Calculated properties

Compound; System; Functional; Remark; ¹¹⁵In NMR quadrupolar coupling parameter C_Q [MHz]; η (EFG)
amorphous In2O3; "In atom (bonded to 5 O and 1 H; to 6 O without the defect; 1.95 Å from the defect) at an O vacancy holding one H (charge +1; as H on metal; the missing O was bonded to 3 In; nearest metals In at 2.1 Å, In at 2.2 Å, In at 2.3 Å, In at 3.1 Å and In at 3.2 Å)"; r2SCAN meta-GGA; "such values missed their lab check, which had only other elements; a learned potential made the glass; the sign means little, as η is near 1"; -89; 0.97
amorphous In-Zn oxide (In:Zn = 2:1); "In atom (bonded to 6 O; 2.64 Å from the defect) at interstitial H (charge +1; as a hydroxyl; nearest metals Zn at 2.4 Å, In at 2.5 Å, In at 2.6 Å, In at 2.7 Å and Zn at 2.8 Å)"; r2SCAN meta-GGA; "such values missed their lab check, which had only other elements; a learned potential made the glass"; -284; 0.61